Calculations on an Al atom (bonded to 3 C, and to O of the surface) of intact adsorbed Al2Me6 on (0001)-oriented α-Al2O3 with its surface hydroxylated to 15.3 bridging OH per nm² (at a coverage of 0.73/nm²) with r2SCAN+rVV10 (remark: partly dissociated, with a bond stretched by over 18%) yield a shortest bond length Al-C of 1.98 Å, a longest bond length Al-C of 2.03 Å, a bond length Al-O (to the surface) of 1.90 Å and a height above the adsorbate-free surface's top heavy atom of 2.1 Å.